Compound  Theory  Transition-state C–H bond length for the bond being broken [angstrom]  H-O separation at the saddle point for the nascent bond [angstrom]  Rigid-slab imaginary frequency at the first-order saddle point, given as a positive number [cm⁻¹]  Bader charge on the adsorbate in the transition state (net) [e]  ZPE correction to Ea,fwd [eV]
surface reaction Ru(C2H5)(ads) + O(ads) → Ru(C2H4)(ads) + OH(ads) on Ru(10-11)  rev-vdW-DF2  1.50  1.20  1249  -0.62  -0.14